Computed values

r2SCAN with HSE06 band edges predicts that a native Al interstitial (Al_i) in chalcopyrite silver aluminum sulfide has a (+3/+2) thermodynamic transition level above the valence band edge of 1.24 eV, a (+3/+2) thermodynamic transition level below the conduction band edge of 1.92 eV, a (+2/+1) thermodynamic transition level above the valence band edge of 1.55 eV, a (+2/+1) thermodynamic transition level below the conduction band edge of 1.60 eV, a (+1/0) thermodynamic transition level above the valence band edge of 2.51 eV and a (+1/0) thermodynamic transition level below the conduction band edge of 0.64 eV.

DD-RSH-CAM gives O vacancy in SrGeO3 (P-1) (site 2i at 0.04 0.41 0.4) (remark: further charges may be stable) a (+2/0) thermodynamic transition level above the valence band edge of 4.10 eV and a (+2/0) thermodynamic transition level below the conduction band edge of 3.35 eV.

PBE0 gives the Si–vacancy complex (Si_In–Va_In) in bixbyite indium oxide (Ia-3) (remark: the host may rearrange around Si_In–v_In(+3); the host may rearrange around Si_In–v_In(+2)) a (+3/+2) thermodynamic transition level above the valence band edge of 0.70 eV.

HSE06 hybrid DFT gives a vacant S site (Va_S) in Cu2Ga2TeS3 (C2) (4c position, (x, y, z) = (0.25, 0.28, 0.75)) (remark: further charges may be stable) a (0/-2) thermodynamic transition level above the valence band edge of 1.40 eV and a (0/-2) thermodynamic transition level below the conduction band edge of 0.37 eV.

r2SCAN with HSE06 band edges gives a vacant N site (Va_N) in Mg3ZrTi2N6 (C2/m) (crystallographic position 8j, x/a = 0.25, y/b = 0.17, z/c = 0.27) (remark: further charges may be stable; By its imaginary polar vibration the perfect crystal would distort at 0 K, and these numbers are for the undistorted form) a (+3/+2) thermodynamic transition level above the valence band edge of 0.96 eV, a (+3/+2) thermodynamic transition level below the conduction band edge of 0.56 eV, a (+2/+1) thermodynamic transition level above the valence band edge of 1.45 eV and a (+2/+1) thermodynamic transition level below the conduction band edge of 0.06 eV.

r2SCAN with HSE06 band edges gives Li on Mg's site in CaMg3(CO3)4 (R32) a (0/-1) thermodynamic transition level above the valence band edge of 2.01 eV and a (0/-1) thermodynamic transition level below the conduction band edge of 5.03 eV.

r2SCAN with HSE06 band edges gives H in an interstitial position (H_i) in Y2Mo4O15 (P2_1/c) (remark: further charges may be stable) a (+1/0) thermodynamic transition level above the valence band edge of 2.94 eV and a (+1/0) thermodynamic transition level below the conduction band edge of 1.86 eV.

r2SCAN with HSE06 band edges predicts that Ni on Zn's site in cubic ZnIn2S4 (Fd-3m) has a (+3/+1) thermodynamic transition level above the valence band edge of 0.12 eV, a (+3/+1) thermodynamic transition level below the conduction band edge of 2.24 eV, a (+1/0) thermodynamic transition level above the valence band edge of 0.55 eV, a (+1/0) thermodynamic transition level below the conduction band edge of 1.81 eV, a (0/-1) thermodynamic transition level above the valence band edge of 1.89 eV and a (0/-1) thermodynamic transition level below the conduction band edge of 0.47 eV.